Calculated properties

crystal  space group  functional  result
As$_{2}$Cl$_{6}$O$_{2}$  P2$_{1}$/c, monoclinic  r2SCAN+rVV10  per-atom electron population of the occupied As(4s) states 1.0; centroid of the occupied As 4s PDOS (E$_{VBM}$ = 0) -11.01 eV; per-atom electron population of the occupied As(4p) states 1.4; centroid of the occupied As 4p PDOS (E$_{VBM}$ = 0) -4.65 eV; per-atom electron population of the occupied O(2p) states 4.8; centroid of the occupied O 2p PDOS (E$_{VBM}$ = 0) -2.54 eV
Ag3AuZn  C2/m  r2SCAN meta-GGA  per-atom electron population of the occupied Ag(4d) states 9.9; E$_{F}$-referenced center of mass of the occupied Ag 4d partial DOS -4.91 eV; per-atom electron population of the occupied Au(5d) states 9.8; E$_{F}$-referenced center of mass of the occupied Au 5d partial DOS -4.68 eV; per-atom electron population of the occupied Zn(3d) states 10; E$_{F}$-referenced center of mass of the occupied Zn 3d partial DOS -7.76 eV
Tl2EuCl8  P2/c  r2SCAN+rVV10  per-atom electron population of the occupied Cl(3p) states 5.3; E$_{F}$-referenced center of mass of the occupied Cl 3p partial DOS -3.55 eV
SiTe$_{4}$Zr  Cmc2$_{1}$, orthorhombic  r2SCAN+rVV10  per-atom electron population of the occupied Zr(4d) states 3.0; centroid of the occupied Zr 4d PDOS (E$_{VBM}$ = 0) -2.46 eV; per-atom electron population of the occupied Si(3p) states 2.5; per-atom electron population of the occupied Te(5s) states 1.8; centroid of the occupied Te 5s PDOS (E$_{VBM}$ = 0) -11.28 eV; per-atom electron population of the occupied Te(5p) states 4.2